DFT results

Crystal	System	Functional	Remark	Result
hydroxylated (0001) surface of α-Al₂O₃ with a bridging OH density of 15.3 nm⁻²	surface O atom (bonded to H and 2 Al, and to Hf of the adsorbate; donating 2 H bonds to O; 0.2 Å above the adsorbate-free surface's top heavy atom) beside intact adsorbed Hf(OEt)4, θ = 0.73 nm⁻²	r²SCAN+rVV10	-	bond length d(O-H) 0.98 Å; smallest bonded O–Al distance 1.90 Å; longest O-Al bond distance 2.19 Å; distance from surface O to the bonded Hf atom of the adsorbate 2.28 Å; min. donated HB length (H···O) 1.95 Å
silylated SiO₂ (α-cristobalite, (101) face) with 2.4 –OSi(CH₃)₃ and 2.4 residual OH per nm²	O atom (in C2H4O2; bonded to H and C) of reacted acetic acid (turned into C3H7O2 (with CH3 from the slab, on Si)), θ = 0.61 nm⁻²	r²SCAN+rVV10	one of several forms of this termination; other products may be lower	bond length d(O-H) 0.97 Å; bond length d(O-C) 1.40 Å; Δz above the uppermost heavy atom of the adsorbate-free surface -1.8 Å
clean m-HfO₂(001)	surface O atom (bonded to H and 2 Hf; donating an H bond to F; 0.1 Å above the adsorbate-free surface's top heavy atom) beside reacted HF (split into F (on Hf) and H (on O)), θ = 0.95 nm⁻²	r²SCAN+rVV10	the surface is metastable, as it has a lower form; other products may be lower	bond length d(O-H) 0.97 Å; smallest bonded O–Hf distance 2.07 Å; longest O-Hf bond distance 2.19 Å; hydrogen-bond distance from the donated H to the F acceptor 1.94 Å